| Formula | Space group | System | Functional | Remark | Result |
|---|---|---|---|---|---|
| HfCrAl6 | P4/mmm | - | GGA-PBEsol | - | lowest Γ-point phonon frequency excluding acoustic modes (imaginary reported as negative) 132.8 cm⁻¹ |
| AlCo5IrMo | Amm2, orthorhombic | - | AM05 | doubtful: it includes the strain energy of another functional's geometry | ΔEf -0.12 eV atom⁻¹ |
| CoPtFe6 | P-6m2 | - | r²SCAN | not the ground state | cell volume per atom 12.6 Å³ per atom |
| SnZnSSe | P63mc | on the lattice of HgZnSSe | HSE | - | calculated band-gap energy 0.62 eV |